Calculated properties

compound & symmetry & case & method & remark & net spin moment of the cell [μB] & largest spin moment on one atom [μB] \\
\hline
CsCr5S8 & C2/m & Cl substituting for S (site 1 of 4), 12.5% Cl & BEEF-vdW & not the ground state & 16 & 3.252 \\
β-iron disilicide & - & $\mathrm{Li_{Fe}}$ (site 1 of 2), substitution level 1/8 & DFT (LDA) & doubtful & 0.494 & 0.091 \\
2H-MoTe2 & P63/mmc & Sc substituting for Mo, 1 in 8 & DFT-r2SCAN & doubtful: the moment doesn't fit the electron count, so bands are partly filled on this k-mesh & 2.873 & 0.753 \\
SrMg$_5$P$_4$ & P$\bar{3}$m1 & $\mathrm{V_{P}}^{0}$ (7-fold site), supercell size: 40 atoms & DFT (LDA) & doubtful: the moment doesn't fit the electron count, so bands are partly filled on this k-mesh & 0.894 & 0.022 \\